First-principles data

Pd2YSr [Pm, No. 6] | PET-MAD-S 1.6 (machine-learned potential) | alloy formation enthalpy from the Cmcm parent compounds YPd and SrPd: 54.19 meV/atom